First-principles data

formula & space group & theory & cell volume per atom [Å³ per atom] \\
\hline
Nb4CuAl & I422 & r2SCAN-L & 16.7 \\